First-principles data

Within r2SCAN, BaSnO3 (Pm-3m) (cubic perovskite structure, in tension along [111], other stresses relaxed) (remark: past the first instability in r2SCAN) is found to have a separation of the barium–oxygen neighbours most extended by the load at 27.5% applied tensile strain of 3.449 angstrom, a separation of the barium–oxygen neighbours most extended by the load at 30% applied tensile strain of 3.500 angstrom, a separation of the barium–oxygen neighbours most extended by the load at 32.5% applied tensile strain of 3.552 angstrom, a separation of the barium–oxygen neighbours most extended by the load at 35% applied tensile strain of 3.604 angstrom, a separation of the barium–oxygen neighbours most extended by the load at 37.5% applied tensile strain of 3.657 angstrom and a separation of the barium–oxygen neighbours most extended by the load at 40% applied tensile strain of 3.709 angstrom.